Within r²SCAN+U, La5V2O12 (C2) is found to have a ρ of 5.73 g/cm³ and an energy above the convex hull of competing phases of 26 meV atom⁻¹.
B1 rubidium iodide was studied in DFT (r2SCAN), where its ρ equals 3.48 g/cm³ and its E_coh per atom equals 2.73 eV/atom. As measured, it has a density of 3.55 g/cm³ (cubic, 298 K) and a cohesive energy of 2.7 eV per atom.
Within r²SCAN+rVV10, NiMnS2 (P-3m1) is found to have a ρ of 4.86 g/cm³, an energy above the convex hull of competing phases of -2 meV atom⁻¹ and an E_coh per atom of 4.44 eV/atom.
Within DFT (r2SCAN), PaMnAl (Imma) is found to have a ρ of 9.57 g/cm³, an E_coh per atom of 4.62 eV/atom and a N(E_F) of 0.946 per eV per atom.
Ga2HfO5 (P2/m) was studied in DFT (r2SCAN), where its ρ equals 6.91 g/cm³, its energy above the convex hull of competing phases equals 45 meV atom⁻¹ and its E_coh per atom equals 5.97 eV/atom.
CuMgAlTe3 (P3m1) was studied in r²SCAN+rVV10, where its ρ equals 5.08 g/cm³, its energy above the convex hull of competing phases equals 86 meV atom⁻¹ and its E_coh per atom equals 3.39 eV/atom.
Within DFT (r2SCAN), Ba3MgTe4 (Pnma) is found to have a ρ of 4.93 g/cm³, an energy above the convex hull of competing phases of 71 meV atom⁻¹ and an E_coh per atom of 3.90 eV/atom.
ZnTiSb2O6 (Pc) was studied in r²SCAN+rVV10, where its ρ equals 5.63 g/cm³, its energy above the convex hull of competing phases equals 69 meV atom⁻¹ and its E_coh per atom equals 4.94 eV/atom.